| Compound | Symmetry | Case | Method | Remark | Result |
|---|---|---|---|---|---|
| amorphous InGaZnO4 of low density (5.24 g/cm³) | - | Ga atom (bonded to 4 O; 2.75 Å from the defect) at interstitial H (charge -1; as H on metal; nearest metals Zn at 1.8 Å, In at 1.9 Å, Zn at 2.7 Å, Ga at 2.7 Å and In at 2.8 Å) | r2SCAN | such values missed their lab check; a learned potential made the glass; usually not the lowest form at this charge; includes a lasting rearrangement of the glass | ⁷¹Ga C_Q 19.0 MHz; electric-field-gradient (EFG) asymmetry η 0.73 |
| free-standing (0001) film of 10 cation layers cut from layered hexagonal (P63/mmc) GaN | - | clean slab, indexed to a 3.3 × 3.3 × 4.7 Å bulk cell | r2SCAN+rVV10 | this method missed its lab check | expansion (+) or contraction (−) of the 1–2 cation layer spacing relative to bulk (numbering starts at the outermost layer, both faces averaged) -4.0 %; expansion (+) or contraction (−) of the 2–3 cation layer spacing relative to bulk (numbering starts at the outermost layer, both faces averaged) 0.7 %; expansion (+) or contraction (−) of the 3–4 cation layer spacing relative to bulk (numbering starts at the outermost layer, both faces averaged) -0.3 %; expansion (+) or contraction (−) of the 4–5 cation layer spacing relative to bulk (numbering starts at the outermost layer, both faces averaged) 0.1 %; expansion (+) or contraction (−) of the 5–6 cation layer spacing relative to bulk (numbering starts at the outermost layer, both faces averaged) 0.1 % |
| gaseous TiHF | - | name: fluorohydridotitanium | ωB97X-D3(BJ) | - | harm. freq. (mode 1/3, ascending) 361 cm-1; harm. freq. (mode 2/3, ascending) 682 cm-1; harm. freq. (mode 3/3, ascending) 1620 cm-1 |
| HfO2 | Pca21 | Li on Hf's site, in the growth that favours it most, with chemical potentials relative to the elements of -2.8 eV for Li and -9.15 eV for Hf | r2SCAN with HSE06 band edges | the defect may not keep this charge in a larger cell; not checked against measurements | ΔE$_f$(q = +2) with the Fermi energy at the VBM 4.28 eV |
| amorphous indium gallium zinc oxide with an atomic ratio of In:Ga:Zn = 5:1:3 | - | In atom (bonded to 6 O at 2.12 to 2.58 Å), defect-free quenched configuration #3 | r2SCAN with semicore states | such values missed their lab check, which had only other elements; a learned potential made the glass | ¹¹⁵In quadrupole coupling C_Q (eQV_zz/h) 191 MHz |
| AlHCp adsorbed on Al-terminated θ-CuAl2(001) | - | - | r2SCAN+rVV10//rev-vdW-DF2 | the same calculation in rev-vdW-DF2 missed its lab check | formation energy referenced to solid Al and gas-phase CH$_4$ and H$_2$ 5.80 eV |
| rutile O$_2$Ti | P4$_2$/mnm | H in an interstitial position adjacent to H in an interstitial position, charge 0, spin 1, about C1 symmetry, nucleus: O with 3 Ti at 1.87 to 2.02 Å, 2.02 Å from the atom with the most spin, mean of 2 alike | r2SCAN on HSE06 geometries | - | spin density integrated over the atom's Voronoi cell 0.011 electrons |
| the reaction SiN(CH3)2* + H* → HN(CH3)2* + Si* on Ni-terminated δ-Ni2Si(100) (axes b < a < c) | - | - | RPBE//rev-vdW-DF2 | - | E$_{act}$ vs. separately adsorbed reactants 1.76 eV |